Computed values

Formula & Space group & System & Functional & Result \\
\hline
intermetallic Ti$_{3}$GaAl$_{2}$ & P2/m, no. 10 & - & MACE-MPA-0 (machine-learned potential) & mean atomic volume 16.0 Å³ per atom \\
ordered In$_{0.25}$Al$_{0.75}$As$_{0.25}$P$_{0.25}$Sb$_{0.5}$ & Pmm2, no. 25 & neutral aluminum on the indium site, periodic cell with 32 atoms & r2SCAN & computed max. energy gap near E$_{F}$ 0.890 eV; computed HOMO-LUMO energy gap ΔE$_{HL}$ 0.890 eV \\
CrB-type ZrSi & - & (110)-oriented surface, 7.0 Å thin film & PBEsol & electron work function 2.87 eV \\
tantalum niobium phosphide TaNb$_{2}$P$_{3}$ & Cm, no. 8 & neutral niobium vacancy (site 2 of 4), 36-atom supercell, referenced to the pure elements & PET-OMat-S (machine-learned potential) & energy of formation 3.70 eV \\